First-principles data

Compound	Space group	Case	Theory	Remark	Result
the reaction Mo((CH3)3CN)2(N(CH3)2)2* → Mo(CH3C(CH2)(CH3)N)((CH3)3CN)(N(CH3)2)2* + H* on Si-terminated tetragonal MoSi2(112) precovered with 19.4 Mo per nm²	-	1.65 nm² cell	rev-vdW-DF2	this method missed its lab check on clean surfaces' barriers; the clean surface was searched harder than the layer; it binds differently on the clean surface	ΔΔE_TS (covered − clean, each vs. gas phase) -4.30 eV
amorphous Al₂O₃ surface at a coverage of 7.2 OH per nm²	-	C atom (bonded to N and 3 C; C-N 1.46 Å, C-C 1.53 to 1.54 Å) of intact adsorbed Mo(NtBu)2(NMe2)2, surface coverage 0.45 nm⁻²	PBEsol ΔSCF on r2SCAN+rVV10 geometries	its lab check passed, but had no case like this; one small patch, and a learned potential made the glass; the surface is metastable, as it has a lower form; at best metastable, as a reacted form is lower; a bond of the surface opens	BE(C 1s) relative to E_vac of the surface prior to adsorption (single-line experimental calibration) 291.41 eV
monoclinic HfO2	P21/c	Mg on Hf's site next to W on Hf's site, charge +1, spin 1/2, about C1 symmetry, nucleus: W with 7 O at 1.80 to 2.24 Å, part of the defect, 3.7 Å from the atom with the most spin	DD-PBE0 on HSE06 geometries	transition-metal guests' couplings missed their lab check; this charge is never the stable one; the PAW potential made test molecules' isotropic parts too large; the isotropic part lacks core polarization	¹⁸³W isotropic hyperfine coupling constant -0.13 MHz
attack of H₂SO₄(aq) that breaks the Si–N bond of SiF₃-NHSiH₃ (a cluster representing silicon nitride)	-	reactants plus 3 explicit H2O, preformed etchant complex conc. 1 M, associative mechanism	r2SCAN-D4/SMD//B3LYP-D4	this method missed its lab check; counts from a minimum that may not be reached; rough, as its top isn't a saddle; ωB97M-V's Si-N barriers are far below those from measured etch rates	effective activation Gibbs energy at 25 °C (maximum rise above the lowest preceding minimum, reactants and off-path minima included) 50.3 kJ/mol; log10 of the Eyring rate constant per bond (s⁻¹) at 25 °C and 1 M preassociated etchant 4.0
hydroxylated monoclinic ZrO₂(1̄11) surface (4.5 bridging OH/nm²)	-	N atom (in C6H18N3Ti; bonded to 2 C and Ti) of the adsorbed product of the step O-H* + Ti(NMe2)4 → O-Ti(NMe2)3* + HNMe2, surface coverage 0.75 nm⁻²	r2SCAN ΔSCF on r2SCAN+rVV10 geometries	not checked against measurements; the product may have lower forms	N 1s core-level shift with respect to N bound to 2 C and Ti in gaseous Ti(NMe2)4 -0.60 eV; initial-state part of the N 1s shift (relative to N bonded to 2 C and Ti in gaseous Ti(NMe2)4) 0.40 eV; final-state (screening) part of the N 1s shift (relative to N bonded to 2 C and Ti in gaseous Ti(NMe2)4) -1.00 eV
amorphous Ga2O3	-	O atom (bonded to 3 Ga; 1.63 Å from the defect) at interstitial H (charge -1; as a hydroxyl; nearest metals Ga at 2.4 Å, Ga at 2.6 Å, Ga at 2.6 Å, Ga at 2.7 Å and Ga at 2.8 Å)	DFT (r2SCAN)	such values missed their lab check; a learned potential made the glass; metals trap two of the electrons; includes a lasting rearrangement of the glass	¹⁷O quadrupole coupling constant (C_Q) 4.85 MHz; quadrupolar asymmetry parameter ηQ 0.43
otherwise clean Ge(001)-2×1 at ε∥ = −3.0%	-	reaction SiH2Cl* → SiH2* + Cl* (decomposition of an adsorbed fragment; the group's Cl moves to a surface Ge atom that is three or more bonds from its site, and its Si atom bonds to a surface Ge atom that is two bonds from its site) at the two atoms of one dimer (Ge-SiH2Cl and Ge-Cl), slab model with a 2.41 nm² lateral cell	r2SCAN+rVV10	a state with two lone dangling bonds may have a lower, spin-polarized form; other bonds change too; the reference surface relaxed to a lower form	new Cl-Ge bond length in the product 2.20 angstrom; new Si-Ge bond length in the product 2.43 angstrom
Zr(CH3)2Cp2 adsorbed on Al-terminated D023-ZrAl3(110)	-	-	detailed balance with unit sticking on optB88-vdW//rev-vdW-DF2	the same calculation in rev-vdW-DF2 missed its lab check on binding energies	log10 of the desorption rate constant in s⁻¹ at 200 °C 10.1; log10 of the desorption rate constant in s⁻¹ at 300 °C 11.5; log10 of the desorption rate constant in s⁻¹ at 400 °C 12.4
the aqueous oxidation of the Ga-P bond of Ga(OH)2(H2O)-PH2 (a cluster model of GaP) by H2O2 with H3O⁺	-	3 further explicit waters, etchant at 1 mol/L, its parts already together, multistep oxidation	ωB97M-V/C-PCM//B3LYP-D4	this method missed its lab check; the change with temperature is unreliable; probably too high, as this functional overestimates saddles with a long O-O bond; the metal has fewer neighbors than in many solids, so may react far more easily than its film; the metal may hold too few waters; ωB97M-V's barriers on metals are below measured ones	log10 of the Eyring rate constant per bond (s⁻¹) at 80 °C and 1 M preassociated etchant -1.7
GeCl₂ + SiCl₃ → GeCl + SiCl₄ (abstraction, gas phase)	-	-	PBE0-D3(BJ)//ωB97X-D3(BJ)	-	ΔrH(298 K) -40.7 kJ/mol
reaction of the SiGe oxide model cluster Ge(OH)F₂-OSiH₃ with HF and H₃O⁺ in water that breaks the Ge–O bond	-	reactants plus 3 explicit H2O, preformed etchant complex conc. 1 M, associative mechanism	ωB97M-V/SMD//B3LYP-D4	this method missed its lab check	Gibbs free energy of the reactant complex relative to the separated reactants at 25 °C 28.4 kJ/mol; Gibbs free energy at 25 °C of adduct intermediate Int1 referenced to the infinitely separated reactants 3.4 kJ/mol; Gibbs free energy of TS2 (Ge–O bond formation with H transfer) relative to the separated reactants at 25 °C 23.8 kJ/mol; ΔG(IM2) relative to isolated reactants (adduct, T = 25 °C) -17.2 kJ/mol; ΔG(separated reactants → adduct IM3) at 25 °C -7.6 kJ/mol; Gibbs free energy of the fourth transition state (Ge-O bond cleavage) relative to the separated reactants at 25 °C 25.5 kJ/mol
Q³ α-cristobalite SiO₂(101) surface (4.9 SiOH nm⁻²)	-	band of the C-C stretch of CH bonded to two C and Ru (mixed with the bend of CH bonded to two C and Ru; the higher in wavenumber of 2 such; 2 modes per cell) at the reacting site before the step O-Ru(C5H5)(CO)2* + H2O → O-Ru(OH)(CO)2* + CpH (earlier: RuCpEt(CO)2 binds at O-H and loses Et as C2H6), computational cell 1.6 nm² in area	r2SCAN+rVV10	such values missed their lab check in r2SCAN+rVV10	harmonic vibrational frequency (intensity-weighted average) 1377 cm⁻¹; harmonic frequency with H replaced by D 1336 cm⁻¹
H diffusion along the coincidence interface of Mo(110) with TiN(001)	-	12:10 lattice match, 26.2° rotation, strains of -1.9% and -4.1% in TiN	DFT (r2SCAN)	this method missed its lab check; an idealized interface	[1̄11] diffusion activation energy, migration plus any defect formation 0.57 eV; [11̄2] diffusion activation energy, migration plus any defect formation 0.57 eV; activation energy in the easiest direction minus the bulk value 0.40 eV; segregation-corrected activation energy difference, Qgb + E_seg − Q_bulk (easiest direction) -0.54 eV
hexagonal La₂O₃	P3̄m1, no. 164	substitutional Ge on the La site, charge 0, spin 1/2, about C3v symmetry, nucleus: La with 7 O at 2.39 to 2.74 Å, 5.78 Å from the atom with the most spin, mean of 3 alike	PBEsol on HSE06 geometries	this charge is never the stable one	atomic spin population (Voronoi partitioning) 0.001 electrons
a free-standing (111) film of 6 cation layers cut from polar orthorhombic (Pca21) HfO2	-	polar axis c, with 1 × (OH⁻ added on the positive face and H⁺ added on the negative face), doped with 2 Gd for Hf and 1 O vacancy per 45 Å² cell, dopants in the outermost cation layer at the polarization's negative face	PBEsol on r2SCAN+rVV10 geometries	not checked against measurements; includes a lasting rearrangement of the host; sensitive to the arrangement of H	change in vacuum-level discontinuity on dopant incorporation (surface with positive polarization charge minus surface with negative polarization charge) 0.95 eV
F_i in the interfacial region of Si₄O₅N₂ on Si(001)	-	on the a-Si₄O₅N₂ side, 0.6 Å from interface 2, bonds to Si: 1 at charge +1, 1 at charge -1	hybrid DFT (HSE06)	one site in one model	total spin magnetisation in charge state +1 0.00 Bohr magnetons; shortest interatomic distance from the F atom to a bonded neighbour, Si, charge state +1 1.576 angstrom; IAO charge of the F atom, charge state +1 -0.52 e
short-circuited Pt(111)/wurtzite Al₀.₆₇Sc₀.₃₃N(0001)/Pt(111) capacitor	-	8 cation planes, ordered alloy with zigzag minority-cation chains, fcc Pt in-plane strained to the film, abrupt interfaces and one domain, metal atoms of the top electrode's first plane replaced by Ta, polarization pointing out of the film at the top interface	RPBE on r2SCAN+rVV10 geometries	the same calculation in HSE06 missed its lab check; an electrode reconstructed	Φn (P pointing away from the interface) 1.66 eV; Φn (P pointing toward the interface) 1.63 eV; Schottky barrier for holes ΦBp (P away from the contact) 1.29 eV; hole Schottky barrier height with polarization pointing toward the interface 1.32 eV
alpha-GaN	-	substitutional Fe on the Ga site paired with substitutional Be on the Ga site, charge -1, spin 5/2, about C1 symmetry, nucleus: Fe with 4 N at 1.95 to 1.99 Å, part of the defect and with the most spin	hybrid DFT (HSE06)	-	atomic spin population (Voronoi partitioning) 4.134 electrons; site-projected net spin of s character (PAW sphere) 0.018 electrons; l = 1 component of the spin population in the atom's PAW sphere 0.090 electrons; atomic d spin population ρd (PAW sphere) 3.932 electrons
WSi2	I4/mmm	H trapped at a vacancy of W, H next to 1 Si	DFT (r2SCAN)	-	partial charge on hydrogen from Bader analysis -0.65 e; hydrogen atomic volume V from Bader partitioning 6.1 Å³
silicon nitride cluster model Si(OH)₃-NH₂ in the second intermediate state of its Si–N bond-breaking reaction with aqueous HF₂⁻	-	1 further explicit water, etchant at 1 mol/L, associative path; at this point: adduct	B3LYP-D4/C-PCM	-	d(Si–N) for the bond to the leaving group 1.965 angstrom; silicon–fluorine distance in the new bond 1.727 angstrom; ∠(new bond, bond to LG) 176 deg
attack of H₃PO₄(aq) that breaks the Si–N bond of Si(NH₂)₂(OH)-NHSiH₃ (a cluster representing silicon nitride)	-	3 extra explicit H2O, [etchant] = 1 M, second alternative to the lowest path found, associative	PBE0-D3(BJ)/SMD//B3LYP-D4	this method missed its lab check; ωB97M-V's Si-N barriers are far below those from measured etch rates	ΔG‡ at 25 °C (maximum rise in G from the reactants or any prior minimum) 51.1 kJ/mol
(010) 180° DW in polar Pca21-phase Hf₀.₃₇₅Zr₀.₆₂₅O₂	-	phase flip of the tetragonal pattern, polar layers coincident across the wall, Pbca-like local stacking, a single random decoration of 168 lattice sites	PBEsol on r2SCAN+rVV10 geometries	not checked against measurements	DW energy -23 mJ/m²
Si₂N₂O	Cmc2₁, no. 36	substitutional vanadium on the Si site, charge 0, spin 1/2, about C1 symmetry, nucleus: Si with 1 O at 1.62 Å and 3 N at 1.71 to 1.73 Å, 3.16 Å from the atom with the most spin	hybrid DFT (HSE06)	-	atomic spin population (Voronoi partitioning) 0.006 electrons; site-projected net spin of s character (PAW sphere) 0.002 electrons; l = 1 component of the spin population in the atom's PAW sphere 0.003 electrons; atomic d spin population ρd (PAW sphere) 0.001 electrons
ordered Hf₀.₅Zr₀.₅O₂	Pc, no. 7	substitutional C on the O site, O site, 2 Hf + 2 Zr neighbours at a mean 2.19 Å, net moment 0 μB at charge +4 and 1 μB at charge +3, metastable form at charge +4	HISS	it has rearranged away from the named sites; such values missed their lab check	vertical optical emission energy, conduction band to defect, charge +4 before capture 1.84 eV; vertical electron photoionization energy of the defect in charge state +3 5.09 eV
bixbyite In2O3	Ia-3	C on O's site, charge +3, spin 1/2, about C1 symmetry, nucleus: In with 6 O at 2.13 to 2.20 Å, 6.4 Å from the atom with the most spin	PBEsol on HSE06 geometries	this charge is never the stable one; the isotropic part lacks core polarization	A_iso(¹¹⁵In) 112 MHz; anisotropic ¹¹⁵In hyperfine interaction constant b (A∥ = a + 2b) 1.70 MHz
SnS-type SnSiSSe monolayer with Si and S on top and Sn and Se on the bottom	-	structure relaxed starting from a polar configuration	HSE06 on r2SCAN+rVV10 geometries	not checked against measurements; another form is lower than the polar one	2D in-plane polarization Pin 529 pC/m; V(top vacuum) − V(bottom vacuum) -1.023 V; effective charge from the dipole moment per metal atom divided by its polar displacement 4.0 e
In₂O₃ (Ia-3) doped with molybdenum to 4.8×10²⁰ cm⁻³ (1.56% of the indium sites)	-	ordered neutral dopants, site CN = 6 (O neighbors), undoped-host lattice (r2SCAN), site sym. -3, w/o SOC	DFT (r2SCAN)	not checked against measurements; another form is close in energy, and other methods may prefer it; dopant states pin the Fermi level, so the carrier count is an estimate	Mo character at the bottom of the conduction band 3.2 %; conduction band edge spin splitting (minority minus majority) 0.028 eV
initially bare TiN(100), after 11.2 exchanges per nm² of N for 2 O	-	one impact of a neutral 25 eV Ar atom, incident along the normal, aimed at a point 0.1 Å from the highest Ti atom, on a line that passes 0.10 Å from Ti at the top and 1.69 Å from O 0.4 Å above the top, slab at 0 K, at the moment of the greatest force on the projectile	r2SCAN molecular dynamics	one trajectory, not a mean	F_net on the projectile 54.2 eV/Å; distance between the projectile and the nearest Ti atom 1.53 angstrom; vertical distance of the projectile below the host's top atom (negative above it) -1.42 angstrom; Ek(projectile) 5.23 eV
cubic Sc₂O₃	-	substitutional N on the O site paired with substitutional Mg on the Sc site, C1-symmetric defect with net charge 0	DFT (r2SCAN)	-	N–O bond length at the defect 1.563 angstrom; ⟨d(Mg–O)⟩ over 2 O neighbors of the defect Mg 2.007 angstrom; total magnetic moment (spin contribution) 0 Bohr magnetons
amorphous InGaZnO4 with 6.9 OH per nm²	-	band of the symmetric C-H stretch of CH3 bonded to C (one mode per cell) at the reacting site after the step O-H* + ZnEt2 → O-ZnEt* + C2H6, 1.2 nm² cell	rev-vdW-DF2	one small patch, and a learned potential made the glass; the product may have lower forms	mean length of the bonds involved in the stretch 1.104 angstrom
solid Cr(thd)2(bipy)	-	molecular crystal, space group Pbcn, 4 formula units per primitive cell	r2SCAN-D4//rev-vdW-DF2	the same calculation in rev-vdW-DF2 missed its lab check on differences between like compounds	static energy of sublimation ΔE_sub, phonons and molecular vibrations excluded 152.7 kJ/mol; Δ_subH at 298 K (approximated by static Δ_subE − 2RT) 147.7 kJ/mol; dispersion component (D4) of the static energy of sublimation 117.0 kJ/mol
H₂O* → OH* + H* on Ru(0001) precovered with 9.8 CO/nm²	-	slab area 1.02 × 10⁻¹⁴ cm² per cell	optB88-vdW//rev-vdW-DF2	the same calculation in rev-vdW-DF2 missed its lab check on clean surfaces' barriers; any barrier to entering the layer is left out	transition-state energy relative to the gas-phase reactant 0.32 eV